{"compound": "alpha-quartz O2Si", "system": "V_O-Zr_Si associate, charge +1, spin 1/2, about C1 symmetry, nucleus: Zr with 3 O at 1.89 Å, part of the defect, 3.03 Å from the atom with the most spin", "method": "HSE06", "remark": "this charge is never the stable one", "atomic f spin population ρf (PAW sphere) [electrons]": 0.001}
{"compound": "monoclinic HfO4Zr", "space_group": "Pc", "system": "H_i-C_O associate, polar orthorhombic phase, Hf and Zr in alternate (001) planes, charge 0, spin 1/2, on the O site with 2 Hf and 1 Zr at a mean 2.11 Å, about C1 symmetry, nucleus: Zr with 6 O at 2.05 to 2.29 Å and 1 C at 2.30 Å, 2.3 Å from the atom with the most spin", "method": "HSE06", "remark": "this charge is never the stable one", "atomic f spin population ρf (PAW sphere) [electrons]": 0.001}